Calculated properties

PBEsol run on Pd₃Mg₂Sb (space group P3̄m1, no. 164) finished: formation energy per atom = -0.65 eV/atom
r2SCAN run on Au₃Co₂Ti₃ (space group P6̄2m, no. 189) finished: formation energy per atom = -0.40 eV/atom
N12 run on FeRuTi₆ (space group I4/mmm, no. 139) (remark: doubtful: it includes the strain energy of another functional's geometry) finished: formation energy per atom = -0.28 eV/atom
r2SCAN run on Cu₄RuY₅ (space group P4/mmm, no. 123) finished: formation energy per atom = -0.28 eV/atom
r2SCAN run on IrCs₂FCl₅ (space group I4mm, no. 107) finished: formation energy per atom = -1.63 eV/atom
LDA run on TaHf₂Se₄Te₂ (space group C2/m, no. 12), nanosheet, 1L (remark: doubtful: it includes the strain energy of another functional's geometry) finished: formation energy per atom = -0.88 eV/atom
SCAN+rVV10 run on Rb4Mg4Bi3As (space group I4mm) (remark: doubtful: it includes the strain energy of another functional's geometry) finished: formation energy per atom = -0.61 eV/atom
MS-PBEl run on SnRaLiNaSe₄ (space group I4̄, no. 82) finished: formation energy per atom = -1.19 eV/atom
PBEsol run on Ga₆Cu₆Zr (space group Immm, no. 71) finished: formation energy per atom = -0.30 eV/atom
PET-OMat-S (machine-learned potential) run on Hf3Zr2CN4 (space group I4mm) finished: formation energy per atom = -1.66 eV/atom
PET-MAD-S 1.6 (machine-learned potential) run on cesium lead bromide (CsPbBr₃) (space group Cmcm, no. 63) finished: formation energy per atom = -1.62 eV/atom
LDA run on NbHf₂Sb (space group P4/mmm, no. 123) (remark: doubtful: it includes the strain energy of another functional's geometry) finished: formation energy per atom = -0.36 eV/atom
r2SCAN run on Ni₂Pt₃Pd₃Co₄ (space group P1, no. 1) finished: formation energy per atom = -0.04 eV/atom
r2SCAN run on Al₅GaAs₄Sb₂ (space group P2, no. 3) finished: formation energy per atom = -0.46 eV/atom
HSE06 run on ZrTi5Ga2C2 (space group Amm2) finished: formation energy per atom = -0.77 eV/atom
AM05 run on In₁₂Os₃Fe (space group Amm2, no. 38) finished: formation energy per atom = 0.03 eV/atom
MACE-MPA-0 (machine-learned potential) run on ZrNiGeAs (space group P4/nmm, no. 129) finished: formation energy per atom = -0.68 eV/atom
r2SCAN+rVV10 run on TiAl₄GeO₁₀ (space group Amm2, no. 38) finished: formation energy per atom = -3.05 eV/atom
PBEsol run on Sr2Zn3InGe4 (space group P-4m2) finished: formation energy per atom = -0.36 eV/atom
MACE-MPA-0 (machine-learned potential) run on ordered Cd₀.₅Zn₀.₅SnSb₂ (space group Ama2, no. 40) finished: formation energy per atom = -0.02 eV/atom
OFR2 run on L12 Ir₃Ti finished: formation energy per atom = -0.75 eV/atom
rVV10 run on MnTa2F12 (space group P-1), sheet, 1 layer finished: formation energy per atom = -3.15 eV/atom
r2SCAN run on YKSiSe₄ (space group P2₁, no. 4) finished: formation energy per atom = -1.44 eV/atom
r2SCAN+rVV10 run on SnTiSc₂N (space group P4/mmm, no. 123) finished: formation energy per atom = -1.23 eV/atom